- Si(100)-(2×1), with one H on each dimer atom, then modified (H replaced by F: 3.4 per nm²), recoil ejection of F from the surface, kick along the outward normal to the F atom, which has 1 F-Si bond to the surface and is outermost, 1.18 nm² cell at 0 K: PBEsol on r²SCAN geometries (remark: the same calculation in r2SCAN missed its lab check on differences between elements' cohesive energies) energy required to fully detach neutral F without re-optimisation of any atomic positions 6.17 eV